Q: What does r²SCAN+rVV10 give for BeAl2Te4 (I-4, no. 82)?
A: The V/N is 28.7 Å^3/atom.

Task: estimate the optB88-vdW result for ScHfMo4 (F-43m, no. 216).
Answer: formation energy per atom -0.10 eV per atom

Task: estimate the r2SCAN meta-GGA result for Na4Mg2Zn2Sb3As (Fmm2, no. 42) (remark: doubtful).
Answer: me* 0.11 m_e

Task: estimate the PET-OMat-S (machine-learned potential) result for Nb6CN5 (P-6m2, no. 187).
Answer: elastic stiffness c44 178.9 GPa, Poisson's ratio (Hill) 0.234, polycrystalline longitudinal sound velocity 8.483 km s⁻¹, polycrystalline transverse sound velocity 4.997 km s⁻¹ and elastic-constant Debye temperature TD 736.5 K